Calculated properties

compound, symmetry, theory, result
AlAu₂Mg, Fm-3m, r2SCAN meta-GGA, plasma frequency 8.70 eV; Fermi-surface rms average of vF 13.9 ×10⁵ m/s; figure of merit ρ0λ 9.10 ×10⁻¹⁶ Ω m²
K₄MnNp₃Te₈, R-3m, r²SCAN+rVV10, plasma frequency 1.22 eV; Fermi-surface rms average of vF 3.90 ×10⁵ m/s; figure of merit ρ0λ 131 ×10⁻¹⁶ Ω m²; lowest Drude plasma frequency 0.08 eV; highest plasma frequency ωp in any direction 1.49 eV; resistivity scaling figure of merit ρλ for the best axis 87.2 ×10⁻¹⁶ Ω m²
GaMgRh, P-6m2, r2SCAN meta-GGA, plasma frequency 6.36 eV; Fermi-surface rms average of vF 8.81 ×10⁵ m/s; figure of merit ρ0λ 11.1 ×10⁻¹⁶ Ω m²; lowest Drude plasma frequency 3.79 eV; highest plasma frequency ωp in any direction 7.31 eV; resistivity scaling figure of merit ρλ for the best axis 8.61 ×10⁻¹⁶ Ω m²
Ba2Pt4ZnSn3, P-4m2, r2SCAN meta-GGA, plasma frequency 3.97 eV; Fermi-surface rms average of vF 5.18 ×10⁵ m/s; figure of merit ρ0λ 17.2 ×10⁻¹⁶ Ω m²; lowest Drude plasma frequency 2.91 eV; highest plasma frequency ωp in any direction 4.41 eV; resistivity scaling figure of merit ρλ for the best axis 13.9 ×10⁻¹⁶ Ω m²
BaSi₂Zn₂, I4/mmm, r2SCAN meta-GGA, plasma frequency 3.70 eV; Fermi-surface rms average of vF 8.26 ×10⁵ m/s; figure of merit ρ0λ 30.9 ×10⁻¹⁶ Ω m²; lowest Drude plasma frequency 3.12 eV; highest plasma frequency ωp in any direction 3.97 eV; resistivity scaling figure of merit ρλ for the best axis 28.2 ×10⁻¹⁶ Ω m²
PdAg4Au3, C2/m, r2SCAN meta-GGA, plasma frequency 7.28 eV; Fermi-surface rms average of vF 11.0 ×10⁵ m/s; figure of merit ρ0λ 10.7 ×10⁻¹⁶ Ω m²; lowest Drude plasma frequency 7.04 eV; highest plasma frequency ωp in any direction 7.55 eV; resistivity scaling figure of merit ρλ for the best axis 10.1 ×10⁻¹⁶ Ω m²
CuGeMg, I4/mmm, r2SCAN meta-GGA, plasma frequency 5.61 eV; Fermi-surface rms average of vF 9.16 ×10⁵ m/s; figure of merit ρ0λ 15.2 ×10⁻¹⁶ Ω m²; lowest Drude plasma frequency 4.53 eV; highest plasma frequency ωp in any direction 6.08 eV; resistivity scaling figure of merit ρλ for the best axis 13.4 ×10⁻¹⁶ Ω m²
Ba5Ga5Ge, P-6m2, r2SCAN meta-GGA, plasma frequency 2.43 eV; Fermi-surface rms average of vF 4.08 ×10⁵ m/s; figure of merit ρ0λ 37.3 ×10⁻¹⁶ Ω m²; lowest Drude plasma frequency 2.21 eV; highest plasma frequency ωp in any direction 2.54 eV; resistivity scaling figure of merit ρλ for the best axis 35.9 ×10⁻¹⁶ Ω m²
BaBi₄Mg₆, I4/mmm, r²SCAN+rVV10, plasma frequency 2.74 eV; Fermi-surface rms average of vF 4.33 ×10⁵ m/s; figure of merit ρ0λ 29.8 ×10⁻¹⁶ Ω m²; lowest Drude plasma frequency 2.62 eV; highest plasma frequency ωp in any direction 2.95 eV; resistivity scaling figure of merit ρλ for the best axis 28.7 ×10⁻¹⁶ Ω m²
Cu₁₄SiZn, Amm2, r2SCAN meta-GGA, plasma frequency 6.38 eV; Fermi-surface rms average of vF 7.66 ×10⁵ m/s; figure of merit ρ0λ 10.1 ×10⁻¹⁶ Ω m²; lowest Drude plasma frequency 6.12 eV; highest plasma frequency ωp in any direction 6.84 eV; resistivity scaling figure of merit ρλ for the best axis 9.20 ×10⁻¹⁶ Ω m²
SrAl2Sn2, I4/mmm, r2SCAN meta-GGA, plasma frequency 3.48 eV; Fermi-surface rms average of vF 7.64 ×10⁵ m/s; figure of merit ρ0λ 35.1 ×10⁻¹⁶ Ω m²; lowest Drude plasma frequency 3.35 eV; highest plasma frequency ωp in any direction 3.72 eV; resistivity scaling figure of merit ρλ for the best axis 31.2 ×10⁻¹⁶ Ω m²
NiPd₃Sn₆, P2₁/c, r2SCAN meta-GGA, plasma frequency 3.78 eV; Fermi-surface rms average of vF 5.56 ×10⁵ m/s; figure of merit ρ0λ 20.4 ×10⁻¹⁶ Ω m²; lowest Drude plasma frequency 3.40 eV; highest plasma frequency ωp in any direction 4.31 eV; resistivity scaling figure of merit ρλ for the best axis 15.8 ×10⁻¹⁶ Ω m²
Cu₄Ni₄Sr₃, I-43m, r2SCAN meta-GGA, plasma frequency 0.82 eV; Fermi-surface rms average of vF 1.83 ×10⁵ m/s; figure of merit ρ0λ 146 ×10⁻¹⁶ Ω m²
MgPt₂SrZn, I-4m2, r2SCAN meta-GGA, plasma frequency 4.85 eV; Fermi-surface rms average of vF 7.33 ×10⁵ m/s; figure of merit ρ0λ 16.2 ×10⁻¹⁶ Ω m²; lowest Drude plasma frequency 4.38 eV; highest plasma frequency ωp in any direction 5.66 eV; resistivity scaling figure of merit ρλ for the best axis 12.1 ×10⁻¹⁶ Ω m²
Au₃Pd₃Te₈, R-3m, r²SCAN+rVV10, plasma frequency 2.94 eV; Fermi-surface rms average of vF 3.82 ×10⁵ m/s; figure of merit ρ0λ 23.4 ×10⁻¹⁶ Ω m²; lowest Drude plasma frequency 2.93 eV; highest plasma frequency ωp in any direction 2.94 eV; resistivity scaling figure of merit ρλ for the best axis 23.0 ×10⁻¹⁶ Ω m²
La3Cu2Zn, P4/mmm, r2SCAN meta-GGA, plasma frequency 4.55 eV; Fermi-surface rms average of vF 4.80 ×10⁵ m/s; figure of merit ρ0λ 13.0 ×10⁻¹⁶ Ω m²; lowest Drude plasma frequency 4.12 eV; highest plasma frequency ωp in any direction 4.75 eV; resistivity scaling figure of merit ρλ for the best axis 12.0 ×10⁻¹⁶ Ω m²
Zr2TiBi, P4/mmm, r2SCAN meta-GGA, plasma frequency 2.12 eV; Fermi-surface rms average of vF 2.59 ×10⁵ m/s; figure of merit ρ0λ 31.7 ×10⁻¹⁶ Ω m²; lowest Drude plasma frequency 2.11 eV; highest plasma frequency ωp in any direction 2.15 eV; resistivity scaling figure of merit ρλ for the best axis 30.6 ×10⁻¹⁶ Ω m²
Ag₂IrLa₈, C2/m, r2SCAN meta-GGA, plasma frequency 2.17 eV; Fermi-surface rms average of vF 2.38 ×10⁵ m/s; figure of merit ρ0λ 27.0 ×10⁻¹⁶ Ω m²; lowest Drude plasma frequency 2.00 eV; highest plasma frequency ωp in any direction 2.47 eV; resistivity scaling figure of merit ρλ for the best axis 21.7 ×10⁻¹⁶ Ω m²
Cu₂ScZn₂, P2₁/m, r2SCAN meta-GGA, plasma frequency 4.10 eV; Fermi-surface rms average of vF 5.24 ×10⁵ m/s; figure of merit ρ0λ 16.3 ×10⁻¹⁶ Ω m²; lowest Drude plasma frequency 3.32 eV; highest plasma frequency ωp in any direction 4.61 eV; resistivity scaling figure of merit ρλ for the best axis 13.2 ×10⁻¹⁶ Ω m²
AgGeS₂, Pmn2₁, r2SCAN meta-GGA, plasma frequency 3.32 eV; Fermi-surface rms average of vF 6.88 ×10⁵ m/s; figure of merit ρ0λ 35.5 ×10⁻¹⁶ Ω m²; lowest Drude plasma frequency 0.41 eV; highest plasma frequency ωp in any direction 5.66 eV; resistivity scaling figure of merit ρλ for the best axis 12.5 ×10⁻¹⁶ Ω m²
Ni₂SnZr, Fm-3m, r2SCAN meta-GGA, plasma frequency 4.00 eV; Fermi-surface rms average of vF 4.38 ×10⁵ m/s; figure of merit ρ0λ 13.8 ×10⁻¹⁶ Ω m²
GaLa₆Si₂, Immm, r2SCAN meta-GGA, plasma frequency 1.55 eV; Fermi-surface rms average of vF 1.84 ×10⁵ m/s; figure of merit ρ0λ 40.6 ×10⁻¹⁶ Ω m²; lowest Drude plasma frequency 1.27 eV; highest plasma frequency ωp in any direction 1.71 eV; resistivity scaling figure of merit ρλ for the best axis 33.1 ×10⁻¹⁶ Ω m²
Pt₄Tm₃, R-3, r2SCAN meta-GGA, plasma frequency 3.09 eV; Fermi-surface rms average of vF 4.66 ×10⁵ m/s; figure of merit ρ0λ 26.0 ×10⁻¹⁶ Ω m²; lowest Drude plasma frequency 3.01 eV; highest plasma frequency ωp in any direction 3.24 eV; resistivity scaling figure of merit ρλ for the best axis 23.3 ×10⁻¹⁶ Ω m²
Ge₃Lu₅O, P6₃/mcm, r2SCAN meta-GGA, plasma frequency 1.96 eV; Fermi-surface rms average of vF 3.21 ×10⁵ m/s; figure of merit ρ0λ 43.2 ×10⁻¹⁶ Ω m²; lowest Drude plasma frequency 1.81 eV; highest plasma frequency ωp in any direction 2.24 eV; resistivity scaling figure of merit ρλ for the best axis 30.0 ×10⁻¹⁶ Ω m²
AlTiZn₆, Cmmm, r2SCAN meta-GGA, plasma frequency 4.27 eV; Fermi-surface rms average of vF 6.05 ×10⁵ m/s; figure of merit ρ0λ 17.9 ×10⁻¹⁶ Ω m²; lowest Drude plasma frequency 4.07 eV; highest plasma frequency ωp in any direction 4.52 eV; resistivity scaling figure of merit ρλ for the best axis 17.5 ×10⁻¹⁶ Ω m²
Al₂C₂Hf₃Ta, P3m1, r2SCAN meta-GGA, plasma frequency 3.66 eV; Fermi-surface rms average of vF 5.02 ×10⁵ m/s; figure of merit ρ0λ 20.0 ×10⁻¹⁶ Ω m²; lowest Drude plasma frequency 2.86 eV; highest plasma frequency ωp in any direction 4.00 eV; resistivity scaling figure of merit ρλ for the best axis 18.2 ×10⁻¹⁶ Ω m²
Pt₂SnY, P6₃/mmc, r2SCAN meta-GGA, plasma frequency 4.77 eV; Fermi-surface rms average of vF 6.39 ×10⁵ m/s; figure of merit ρ0λ 14.7 ×10⁻¹⁶ Ω m²; lowest Drude plasma frequency 3.24 eV; highest plasma frequency ωp in any direction 5.38 eV; resistivity scaling figure of merit ρλ for the best axis 12.1 ×10⁻¹⁶ Ω m²
GaLiSr, I4/mmm, r2SCAN meta-GGA, plasma frequency 3.17 eV; Fermi-surface rms average of vF 5.57 ×10⁵ m/s; figure of merit ρ0λ 28.4 ×10⁻¹⁶ Ω m²; lowest Drude plasma frequency 1.47 eV; highest plasma frequency ωp in any direction 3.74 eV; resistivity scaling figure of merit ρλ for the best axis 20.6 ×10⁻¹⁶ Ω m²
Mg2RhGe, R3m, r2SCAN meta-GGA, plasma frequency 4.91 eV; Fermi-surface rms average of vF 7.82 ×10⁵ m/s; figure of merit ρ0λ 17.7 ×10⁻¹⁶ Ω m²; lowest Drude plasma frequency 1.29 eV; highest plasma frequency ωp in any direction 5.95 eV; resistivity scaling figure of merit ρλ for the best axis 12.2 ×10⁻¹⁶ Ω m²
Br₁₂Cs₄LiMn₃, Im-3m, r²SCAN+U+rVV10, plasma frequency 1.17 eV; Fermi-surface rms average of vF 2.53 ×10⁵ m/s; figure of merit ρ0λ 97.7 ×10⁻¹⁶ Ω m²; degree of transport spin polarisation 100 %
Ca₂Mg₉Sr, R-3m, r2SCAN meta-GGA, plasma frequency 4.49 eV; Fermi-surface rms average of vF 6.11 ×10⁵ m/s; figure of merit ρ0λ 16.4 ×10⁻¹⁶ Ω m²; lowest Drude plasma frequency 4.36 eV; highest plasma frequency ωp in any direction 4.73 eV; resistivity scaling figure of merit ρλ for the best axis 15.3 ×10⁻¹⁶ Ω m²
CoFe₅, Cmmm, r2SCAN meta-GGA, plasma frequency 6.31 eV; Fermi-surface rms average of vF 5.64 ×10⁵ m/s; figure of merit ρ0λ 9.34 ×10⁻¹⁶ Ω m²; lowest Drude plasma frequency 6.14 eV; highest plasma frequency ωp in any direction 6.62 eV; resistivity scaling figure of merit ρλ for the best axis 7.95 ×10⁻¹⁶ Ω m²